DFT results

## tetragonal Hg5SSe4 in I-4m2, tetragonal
Stillinger-Weber (force field) results
shear modulus (Hill average): 19.72 GPa
Young's modulus (Hill average): 52.80 GPa
elastic constant C11: 83.41 GPa
elastic constant C12: 35.63 GPa
elastic constant C13: 44.63 GPa
elastic constant C33: 74.16 GPa

## orthorhombic Mg5CdTeS2Se3 in Pmm2, orthorhombic
PET-OMat-S (machine-learned potential) results
shear modulus (Hill average): 36.31 GPa
Young's modulus (Hill average): 90.80 GPa
highest zone-centre vibration of the computed cell: 310.9 cm⁻¹
energy of mixing from Mg5CdS3Se3 and Mg5CdTe3Se3 in the Pmm2 structure: 21.60 meV/atom
Poisson's ratio (Hill average): 0.251
longitudinal speed of sound in a polycrystal: 5.043 km/s